DFT results

Formula; Symmetry; System; Theory; Remark; Result
LuCoGe3; I4mm; -; LDA (VWN); -; density of states within about 0.2 eV of the Fermi energy 0.293 states/eV per atom
orthorhombic CsUAuTe₃; #63; +2.4% biaxial strain in the (010) plane; SevenNet-0 (machine-learned potential); -; atomic volume 38.6 Å³ per atom
monoclinic BaSn₂O₃; #15; at 1 GPa; MACE-MPA-0 (machine-learned potential); -; atomic volume 21.5 Å³ per atom
cubic Ta₂CrMn; #225; -; hybrid DFT (HSE06); -; incompressibility 244 GPa
monoclinic KOsOBr₄; #12; -2.4% uniaxial strain along [001]; MS-PBEl; -; density of states within about 0.2 eV of the Fermi energy 0.935 states/eV per atom
CsHg4Bi3; P4/mmm; -; DFT (r2SCAN); -; "ρ 9.589 g/cm3; ⟨d_NN⟩ 3.176 Å; length of lattice vector a 5.678 Å; lattice constant c 8.390 Å; average of the 9 shortest interatomic distances from the Hg site 3.493 Å"
monoclinic Cu₂Hf₃Si₄; #12; -; PET-OMat-S (machine-learned potential); without LO-TO splitting; highest-frequency Γ mode without LO–TO splitting 439 1/cm
tetragonal ScPt₆Ga; #123; -; hybrid DFT (HSE06); -; atomic volume 15.3 Å³ per atom
hexagonal LaHgGa; #194; -; DFT (LDA); -; density of states within about 0.2 eV of the Fermi energy 0.797 states/eV per atom
tetragonal Ca₅PdCd₄; #123; -; PET-OMAD-S (machine-learned potential); -; lowest zone-center optical phonon frequency (negative if imaginary) 38.05 1/cm
monoclinic Y₄SnSbS₂; #10; -; DFT-PBEsol; -; atomic volume 24.4 Å³ per atom
tetragonal Mn₄Ni₅; #139; -; GAM; not the ground state; "density of states within about 0.2 eV of the Fermi energy 0.884 states/eV per atom; spin polarization ratio near the Fermi energy -32.23 %; maximum spin magnetic moment on a single atom 3.444 μ_B"
Sc2Fe17; R-3m; on the lattice of Y2Fe17; DFT (r2SCAN); -; theoretical E_g 0.00 eV
tetragonal CaNb₂O₆; #123; -; EV93; doubtful; hole conductivity effective mass (directional harmonic mean) 1.571 m₀
LaZrN2; R-3m; -; hybrid DFT (HSE06); -; theoretical E_g 0.00 eV
tetragonal Ti₂MoPt; #123; -; DFT-PBEsol; -; "isotropic Poisson ratio (VRH) 0.370; longitudinal wave velocity of the polycrystalline aggregate 5.135 km s⁻¹; transverse elastic wave velocity in the polycrystal 2.330 km s⁻¹; θ_D from elastic constants 315.5 K"